Formula  Space group  Case  Theory  Remark  CBM effective mass [m_e]  measured
SrPbTi2O6  P4/mmm, no. 123  -  DFT-PBE  doubtful  0.65  -
orthorhombic germanium monosulfide  Pnma, no. 62  (100) plane strained biaxially by -1.2%  GLLB-SC  -  0.27  -
ordered GeSe0.5Te0.5  -  2D sheet  r2SCAN+rVV10  doubtful  0.60  -
Sr2GaNbO6  P4/mmm, no. 123  -  DFT (LDA)  -  0.39  -
ordered WSe1.25Te0.75  Cm, no. 8  (100) plane strained biaxially by +0.8%  rev-vdW-DF2  doubtful  0.47  -
LaScO3  R-3c  on the lattice of LaLuO3  DFT (r2SCAN)  -  1.32  -
AlIn3P4  P-43m  +1% uniaxial strain along [110]  DFT-PBEsol  -  0.10  -
ordered Ca0.5Ba0.5O2  P21/c, no. 14  -  r2SCAN+D4  -  0.85  -
Sn2S3Se  P3m1  -  PBEsol+D3  -  0.32  -
Ga2Al3As5  I-4m2  +1.6% biaxial strain in the (001) plane  r2SCAN+D3(BJ)  -  0.15  -
ordered Ti0.75Zr0.25O2  Pmm2, no. 25  constrained to the Hf3ZrO8 lattice  DFT-PBEsol  doubtful  0.92  -
ScSi2TaO8  I-4m2, no. 119  uniaxial strain ε = -1% along [001]  optB86b-vdW  -  1.88  -
ordered SrTi0.5Zr0.5O3  P4/mmm, no. 123  constrained to the Sr2HfZrO6 lattice  DFT (r2SCAN)  doubtful  0.78  -
rhombohedral cesium germanium tribromide  R3m, no. 160  under +0.75% shear between [0001] and [11-20]  r2SCAN+D3(BJ)  -  0.14  -
Hf2ZrSnO8  P1, no. 1  uniaxial [001] strain of +2.4%, laterally clamped  DFT (r2SCAN)  -  1.33  -
Ba2LaNbO6  C2/m, no. 12  -3.6% biaxial strain in (001), no Poisson relaxation  DFT-PBEsol  -  0.75  -
BaSnZr2O6  Pmm2, no. 25  (001) plane strained biaxially by +1%  DFT (r2SCAN)  -  0.89  -
ordered Si0.5Ge0.5  Cm, no. 8  -  DFT (LDA)  doubtful  0.26  -
Al5YN6  P4/mmm, no. 123  -  BLYP  -  0.18  -
Ba3HfTi2O9  Amm2, no. 38  uniaxial strain ε = +2% along [001]  DFT-PBE  -  0.93  -
ordered In0.5Al0.5N  P3m1, no. 156  uniaxial [1-100] strain of +2.25%, laterally clamped  DFT-PBEsol  -  0.14  -
perovskite cesium calcium fluoride  -  -  r2SCAN+D3(BJ)  -  0.45  -
ordered Ca0.5Sr0.5TiO3  P4/mmm, no. 123  constrained to the CaSrHf2O6 lattice  mBJ  doubtful  0.92  -
ZnAlPS  R3m, no. 160  -  DFT (LDA)  -  0.36  -
SiC (silicon carbide)  P63mc, no. 186  (0001) plane strained biaxially by +1.6%  GFN1-xTB (tight binding)  -  0.59  unstrained SiC (phase not stated): electron mass 0.6 m_e
AlB3N2P2  Pmm2, no. 25  -  PBEsol+D3(BJ)  -  0.49  -
Cu2CdTiSe4  I-42m, no. 121  -  DFT (r2SCAN)  -  0.86  -
ZrGeO4 (zirconium germanate)  Cmmm, no. 65  -  DFT-PBE  -  0.35  -
CdSn3Mg2O6  P4mm, no. 99  -  PBE+D3(BJ)  -  0.75  -
trigonal Se  P3221  -2.25% uniaxial strain along [11-20], other dimensions held  GLLB-SC  -  0.21  -
rhombohedral perovskite LAO  -  +1.6% biaxial strain in (0001), no Poisson relaxation  DFT-PBE  -  1.25  -
ZnSiN2 (zinc silicon nitride)  P3m1, no. 156  uniaxial strain ε = +1% along [0001]  DFT (LDA)  -  0.28  -